Calculated properties

## CdSiP2 (I-42d), Te substituting for P, 1 in 16
PBEsol results
ΔE_sub: 1.4 eV

## L12 FePd3 (Pm-3m), Pb substituting for Pd, 1 in 24
HSE06 results
remark: doubtful
net spin magnetisation per cell: 35.02 μB

## MoSeTe (P-3m1), neutral Te vacancy (site 2 of 2), 36-atom cell
M06 results
computed width of the largest electronic gap close to EF: 1.149 eV
computed gap between the highest occupied and lowest unoccupied levels: 1.149 eV

## Sr5Ga2 (C2/c)
r2SCAN results
density of states N(E) averaged over approximately EF ± 0.4 eV: 0.957 states/eV per atom